Computed values

When a neutral magnesium-on-aluminum antisite defect (Mg_{Al}) (site 2 of 4) in Mg3LaAl8 [P3, trigonal] (36 atoms/cell) is calculated with r²SCAN, the mean outward shift of the defect site's first shell of neighbours is 0.054 Å and the largest shift of a host atom is 0.057 Å.